Computed values

bare (110)-oriented molybdenum surface, surface Mo atom (bonded to 10 Mo, and to Hf of the adsorbate; 0.1 Å above the adsorbate-free surface's top heavy atom) beside intact adsorbed HfCp2Me2, adsorbate coverage of 0.89 per nm² by r²SCAN on r²SCAN+rVV10 geometries (remark: partly dissociated, with a bond stretched by over 18%; at best metastable, as a reacted form is lower) → net Bader charge of the molybdenum atom in the ground state -0.01 e, Q_Bader of Mo (final state, incl. core-hole charge) -0.45 e